First-principles data

Fr2Ni3S4 (Fmmm), (110) surface, 7.6 Å film
functional: HISS
computed band gap: 0.7 eV

Ti3NiPt3Bi4 (Cm)
functional: SevenNet-0+D3(BJ) (machine-learned potential)
bulk modulus: 111 GPa

TaV5Cr2 (I4/mmm)
functional: r2SCAN
density of states within about 0.4 eV of the Fermi level: 1.278 states/eV per atom
highest zone-centre vibration of the computed cell: 307.3 cm⁻¹
energy of mixing from V3Cr and Ta3Cr in the P4/mmm structure: 31.49 meV/atom

Ta4Ir (100) surface (#87), 10.7 Å thick layer
functional: PBEsol
work function: 3.9 eV